Simulation summary

Y3LuNi4Sb4 (P-43m) by LDA → formation energy referenced to the F-43m phases of LuNiSb and YNiSb 2.004 meV/atom